Rh(CH2CHCH2)(CO)2* → Rh(CH2CHCH)(CO)2* + H* on Rh(211); RPBE//rev-vdW-DF2 (remark: this method puts whole depositions too far uphill); reaction energy with each species adsorbed separately -0.05 eV
an O vacancy near the interface of amorphous HfO2 on amorphous InGaZnO4, 1.1 Å into the amorphous HfO2 from interface 1; r2SCAN (remark: one site in one model; shallow levels aren't counted; a nearby site is lower; a lower state of another sort isn't counted; a lower structure may be missing); stable charge q between the valence and conduction band edges of a-InGaZnO4 2 e
the gas-phase reaction GaCl(NH2)2 → GaCl(NH2) + NH2; r2SCAN-D4//PBE0-D3(BJ) (remark: not checked against measurements); BDE_298 346.4 kJ mol⁻¹
Ru(0001)-p(2×2)-O (θ = 1/4, hcp sites), O atom (bonded to C, and to 2 Ru of the surface) of intact adsorbed butanal, coverage 0.99 per nm²; PBEsol ΔSCF on r2SCAN+rVV10 geometries (remark: not checked against measurements); core-level O 1s binding-energy shift (relative to O bonded to C in gaseous butanal, after adding the adsorbate-free surface's work function) -2.16 eV
gas-phase abstraction reaction of Zn(C2H5)2 with CH3 to give Zn(CH3CH)(C2H5) and CH4; ωB97M-V//ωB97X-D3(BJ) (remark: this method missed its lab check on activation energies); Δ‡H at 298 K (doublet PES, referenced to separated reactants) 41.8 kJ mol⁻¹
monoclinic hafnium dioxide, Mo in an interstitial position (Mo_{i}), net spin 1 μB at charge -3 and 0 μB at charge -4; HSE06 (remark: one charge is never the lowest (negative U); the host also self-traps holes; such energies were too low in their lab check); vertical emission energy for radiative hole capture at charge state -4 4.62 eV
zinc-doped ZrO2 in the polar Pca2_1 phase, Zn on 9.38% of cation sites with compensating V_O on 4.69% of O sites, stress-free, one quasi-random Zr29Zn3O61 cell; r2SCAN+rVV10; effective coordination number (ECN) of Zn 4.9; average bond length l_av of Zn 2.064 Å; effective coordination number (ECN) of Zr 6.4; average bond length l_av of Zr 2.133 Å; effective coordination number (ECN) of O 3.4; average bond length l_av of O 2.130 Å
free-standing h-BN monolayer with one hexagonal ring removed and its 6 rim atoms each terminated with one H, plus one Ni adatom; rev-vdW-DF2 on r2SCAN+rVV10 geometries (remark: the same calculation in r2SCAN+rVV10 missed its lab check; the atom pulls one of the sheet's from its place); binding strength at the deepest site, measured from the isolated atom (positive if bound) 1.82 eV; E_TS (through-sheet penetration, free atom = 0) -1.25 eV; energy at the most stable site relative to an adatom on the pristine sheet -0.71 eV; energy at the top of the pass-through path measured from the adatom state on the pristine monolayer -0.14 eV
clean W(110), intact adsorbed HfF4, coverage 0.88 per nm²; r2SCAN on r2SCAN+rVV10 geometries; work function after adsorption 5.07 eV
TaSi2(10-12) slab with one P atom substituted at the Ta site 0.8 Å below its Si-terminated surface, P relaxes off the site; rev-vdW-DF2; P height above the topmost atoms of the clean surface 0.68 Å; P displacement from the ideal lattice site 2.05 Å; nearest-neighbor P–Si distance 2.29 Å; nearest-neighbor P–Ta distance 2.62 Å; P Bader charge -0.71 e; largest atomic displacement in the host lattice 0.79 Å
gas-phase oxidative addition WCp2 + SiH4 → WH(SiH3)Cp2; ωB97M-V//ωB97X-D3(BJ) (remark: this method missed its lab check on activation energies; part of the path wasn't followed, so the barrier may be higher; strong spin-orbit coupling is left out); transition-state enthalpy at 298 K (relative to the separated reactants, triplet path) 43.0 kJ/mol
a-SiO2 (4.1 OH/nm²), reaction O-[C3H9Si]* + MoO2Cl2 → O-MoOCl2(O[C3H9Si])* at a full inhibitor layer of (diethylamino)trimethylsilane (bound by SiMe3(NEt2) + H* → SiC3H9* + C4H11N; 2.8 per nm²), 1.45 nm² cell; optB88-vdW//r2SCAN+rVV10 (remark: not checked against measurements; one patch of a glass that a learned potential made; the slab has a lower form); transition-state energy relative to the separated reactants 0.82 eV; reaction barrier from the adsorbed state 1.43 eV; reaction energy from the separated reactants to the adsorbed products -0.30 eV
phosphosilicate glass with one P to eight Si (modelled as Si32P4O74), one CO molecule; r2SCAN on r2SCAN+rVV10 geometries (remark: not checked against measurements; the glass is a bond-switching model; in some cells what the saddle joins is unconfirmed, or the top is approximate, as no saddle converged); median E_a for permeation (highest transition state on the easiest route through the glass vs. the free gas, n = 5 cells) 0.98 eV; median diffusion barrier over 5 cells (highest point on the lowest-barrier path through the glass, relative to the lowest-energy site) 1.09 eV
system of two uncharged Te atoms in free space, lowest electronic state found, classical scattering by the repulsive part of the potential, by centre-of-mass energy; scalar-relativistic ωB97M-V (remark: not checked against measurements); transport cross section at 100 eV 5.95 Å²; transport cross section at 300 eV 3.79 Å²; transport cross section at 1000 eV 2.15 Å²; transport cross section at 3000 eV 1.14 Å²
alpha-Al2O3 [R-3c], interstitial Mg; DD-RSH-CAM (remark: a lower state may be missing; this method missed its lab check on levels); emission FWHM at 300 K for hole capture in charge state +1 1.08 eV
gas-phase dissociation GaMe2(NH2)⁻ → GaMe2⁻ + NH2; ωB97M-V//ωB97X-D3(BJ) (remark: not checked against measurements; the ion is at best metastable); energy change on dissociation at 0 K 2.65 eV
aqueous-phase reaction Si(GeH3)2(OH)-SiH3 + OH⁻ (Si–Si cleavage, SiGe cluster model), 3 further explicit waters, etchant at 1 mol/L, associative path; LC-ωPBE-D3(BJ)/SMD//B3LYP-D4 (remark: this method missed its lab check); Gibbs free energy barrier at 25 °C (largest rise from the reactants or any preceding minimum) 62.3 kJ mol⁻¹; decadic logarithm of the Eyring–Polanyi rate per bond in s⁻¹ at 25 °C with etchant at 1 mol dm⁻³ 1.9
wurtzite GaN with La on 33.3% of the cation sites, (0001) film at 0% biaxial strain, one quasi-random Ga32La16N48 cell; r2SCAN (remark: the same calculation in r2SCAN+rVV10 missed its lab check); high-frequency dielectric constant perpendicular to the c axis 6.83; ε_∞ parallel to c 6.81
gas-phase reaction SiMe3(OMe) + NH3 → SiMe3(NH2) + MeOH; CCSD(T)//PBE0-D3(BJ) (remark: not checked against measurements); 298 K reaction enthalpy 51.5 kJ mol⁻¹
InAs (F-43m) with Si on 3.12% of the In sites (5.6×10²⁰ cm⁻³), periodic array of neutral dopants, at the undoped r2SCAN+rVV10 lattice, no spin-orbit coupling; HSE06 on r2SCAN geometries (remark: this method missed its lab check); rigid-band blue shift of the absorption edge of the undoped host at the same electron density 1.467 eV; rigid-band conductivity effective mass of the pure host at the same free-electron density 0.230 mₑ; unscreened plasmon energy of the undoped host at matched electron density in the rigid-band approximation (RBA) 1.83 eV
a free-standing (101) film of 6 cation layers cut from tetragonal (P42/nmc) Hf0.5Zr0.5O2, indexed on a 3.6 × 3.6 × 5.2 Å cell, Hf and Zr in alternate planes, bare, doped with 1 Ti for Hf per 45 Å² cell, dopants in the second cation layer; r2SCAN+rVV10 (remark: this method missed its lab check); dopant segregation energy from the center of the film (negative when segregation is favored) -0.062 eV per Ti
4H-carborundum [No. 186], Ti in an interstitial position (Ti_{i}), 4H polytype, charge +3, spin 1/2, about Cs symmetry, nucleus: Si with 4 C at 1.77 to 2.04 Å and 1 Ti at 2.31 Å, 2.31 Å from the atom with the most spin, mean of 2 alike; PBEsol on HSE06 geometries (remark: a mean over unlike nuclei or directions); Voronoi spin population of the atom 0.017 electrons
MoO2(acac)(a) → MoO2(a) + acac(a) on molybdenum(321), acac: acetylacetonate; harmonic transition-state theory on r2SCAN+rVV10//rev-vdW-DF2 (remark: the same calculation in rev-vdW-DF2 missed its lab check on barriers; a lower path, on which other bonds change too, may exist; a much lower path may exist); log10 of the forward rate coefficient in s⁻¹ at 200 °C -8.6; log10 of the forward rate coefficient in s⁻¹ at 300 °C -4.5; log10 of the forward rate coefficient in s⁻¹ at 400 °C -1.6; log10 k_b (s⁻¹ per site, unit coverages) at 300 °C -10.9
TiN(111) with θ(O) = 1 at the next N sites and θ(H) = 1/3 on top of the O, acetic acid adsorbed, 0.93 nm² cell; RPBE//r2SCAN+rVV10 (remark: not checked against measurements); energy change on adsorption of the intact molecule (negative if bound) -0.29 eV